First-principles data

Formula; Method; Remark; Solute segregation energy from the preferred site in bulk titanium (negative for binding) [eV]
N diffusion along the [1-210] symmetric tilt boundary with a (10-11) boundary plane in hcp Ti; DFT-PBEsol; the same calculation in r2SCAN missed its lab check; -0.04